[Hartree-Fock+SOC] KIrSe2 (potassium iridium selenide) (space group No. 164) (remark: without LO-TO splitting): highest optical phonon frequency at Γ = 229 1/cm
[DFT-r2SCAN] FrCsNaSb (francium cesium sodium antimonide) (space group No. 164): computed band gap = 0.67 eV